Q: What does r2SCAN give for a neutral nitrogen vacancy defect in ordered Hf0.75Zr0.25N (space group No. 221) (N-rich growth conditions)?
A: The formation energy is 3.31 eV.

Task: estimate the r2SCAN result for Ti3MoC3 (space group Cmcm) (element: O).
Answer: mean binding energy of O in the voids 3.48 eV, swelling on filling with O 3.9 % and energy above rivals once filled with O 212 meV per atom

Task: estimate the r2SCAN result for Y3Al3Cr2O12 (space group No. 230) (remark: the magnetic order is undecided).
Answer: largest atomic moment 2.45 μB, magnetisation 0.31 T and lead of parallel spins over the best other order 0.0 meV per magnetic atom

Q: What does HSEsol give for Cs16Ag7Nd8VBr48 (space group No. 139)?
A: The formation energy is -1.75 eV per atom.

Task: estimate the r2SCAN result for a neutral nitrogen vacancy defect in CuTi6N4 (space group No. 166).
Answer: change of the net moment by a vacancy 0.00 μB

Task: estimate the r2SCAN result for a neutral carbon vacancy defect in V3CAs (space group No. 63).
Answer: change of the net moment by a vacancy 0.16 μB

Task: estimate the r2SCAN result for CsSrI3 (space group No. 63).
Answer: volume 48.5 Å³ per atom

Q: What does the study of doping limits (r2SCAN, against HSE06's band edges) give for Ba2MgSeO6 (space group No. 225)?
A: The p-type doping limit above the valence-band top is 0.96 eV and the n-type doping limit below the conduction-band bottom is 0.67 eV.